CoPd2In2 [P3m1]
functional: r2SCAN
remark: doubtful
lowest Γ-point phonon frequency excluding acoustic modes (imaginary reported as negative): 88.08 cm^-1